Simulation summary

At the DFT (LDA) level, the BaCO$_3$ (001) surface in Pnma (13.3 Å thick) shows an IP of 4.4 eV.